Calculated properties

bare tetragonal SrTiO3(001), TiO2-ended by r²SCAN+rVV10 (remark: the real surface's reconstruction is left out; a thin slab's edges, which may be those of its other face) → EV relative to E_vac -5.50 eV, CBM energy relative to vacuum -3.78 eV
fluorinated α-Al2O3(0001), with 5.1 terminal F and 5.1 bridging F per nm² by r²SCAN+rVV10 (remark: a thin slab's edges, which may be those of its other face) → EV relative to E_vac -10.26 eV, CBM energy relative to vacuum -3.73 eV
bare bixbyite In2O3(111) by HSE06//r²SCAN+rVV10 (remark: a thin slab's edges, which may be those of its other face) → EV relative to E_vac -7.18 eV, CBM energy relative to vacuum -4.79 eV
hydroxylated monoclinic ZrO2(-111), with 4.5 bridging OH per nm² by HSE06//r²SCAN+rVV10 (remark: a thin slab's edges, which may be those of its other face) → EV relative to E_vac -7.20 eV, CBM energy relative to vacuum -1.72 eV
free-standing monolayer GaS by r²SCAN+rVV10 + spin-orbit coupling (remark: such values missed their lab check) → absolute valence band edge energy on the vacuum scale -6.49 eV
bare GaN(10-10) by r²SCAN+rVV10 (remark: a thin slab's edges, which may be those of its other face) → EV relative to E_vac -5.85 eV, CBM energy relative to vacuum -3.89 eV
α-cristobalite SiO2(101) with 4.9 F per nm² by HSE06//r²SCAN+rVV10 (remark: a thin slab's edges, which may be those of its other face) → EV relative to E_vac -10.29 eV, CBM energy relative to vacuum -2.06 eV
free-standing monolayer PdS2 (pentagonal) by r²SCAN+rVV10 (remark: such values missed their lab check) → absolute valence band edge energy on the vacuum scale -5.75 eV
Si(100)-(2×1), with one H on each dimer atom by r²SCAN+rVV10 (remark: a thin slab's edges, which may be those of its other face) → EV relative to E_vac -5.19 eV, CBM energy relative to vacuum -3.77 eV
free-standing monolayer 2H-WS2 by rev-vdW-DF2 (remark: such values missed their lab check) → absolute valence band edge energy on the vacuum scale -5.93 eV
free-standing monolayer 2H-MoSe2 by r²SCAN+rVV10 + spin-orbit coupling (remark: such values missed their lab check) → absolute valence band edge energy on the vacuum scale -5.48 eV
GaAs(100)-(2×2), ending in As-S pairs by r²SCAN+rVV10 (remark: a thin slab's edges, which may be those of its other face) → EV relative to E_vac -5.52 eV, CBM energy relative to vacuum -4.26 eV
bare InP(110) by r²SCAN+rVV10 (remark: a thin slab's edges, which may be those of its other face) → valence band maximum relative to the vacuum level -5.41 eV, conduction band minimum relative to the vacuum level -4.07 eV
amorphous Si3N4 with 4.3 NH2 and 4.3 NH per nm² by r²SCAN+rVV10 (remark: one small patch, and a learned potential made the glass; the surface is metastable, as it has a lower form; a thin slab's edges, which may be those of its other face) → EV relative to E_vac -4.51 eV
bare MgO(100) by r²SCAN+rVV10 (remark: a thin slab's edges, which may be those of its other face) → EV relative to E_vac -5.45 eV, CBM energy relative to vacuum -1.36 eV
fluorinated anatase TiO2(001), with 4.7 terminal F per nm² by HSE06//r²SCAN+rVV10 (remark: the real surface's reconstruction is left out; a thin slab's edges, which may be those of its other face) → EV relative to E_vac -9.74 eV, CBM energy relative to vacuum -5.73 eV
bare 4H-SiC(11-20) by HSE06//r²SCAN+rVV10 (remark: a thin slab's edges, which may be those of its other face) → EV relative to E_vac -5.95 eV, CBM energy relative to vacuum -4.39 eV
free-standing monolayer SnS (puckered) by r²SCAN+rVV10 (remark: such values missed their lab check) → absolute valence band edge energy on the vacuum scale -4.95 eV
free-standing monolayer arsenene (buckled honeycomb) by dielectric-dependent range-separated hybrid r²SCAN (remark: such values missed their lab check) → absolute valence band edge energy on the vacuum scale -6.29 eV
bare Ge(100), with buckled dimers (p(2×2)) by r²SCAN+rVV10 (remark: a thin slab's edges, which may be those of its other face) → EV relative to E_vac -4.95 eV, CBM energy relative to vacuum -4.65 eV
free-standing monolayer 1T-HfSe2 by dielectric-dependent range-separated hybrid r²SCAN (remark: such values missed their lab check) → absolute valence band edge energy on the vacuum scale -6.49 eV
AlN(10-10), with one NH2 on each top Al and one H on each top N by HSE06//r²SCAN+rVV10 (remark: a thin slab's edges, which may be those of its other face) → EV relative to E_vac -5.92 eV
bare rutile SnO2(110) by r²SCAN+rVV10 (remark: a thin slab's edges, which may be those of its other face) → EV relative to E_vac -7.84 eV, CBM energy relative to vacuum -6.40 eV
fluorinated bixbyite Y2O3(111), with 9.3 F per nm² by HSE06//r²SCAN+rVV10 (remark: one of several forms of this termination; this level lies at the slab's back; a thin slab's edges, which may be those of its other face) → EV relative to E_vac -6.28 eV, CBM energy relative to vacuum -1.83 eV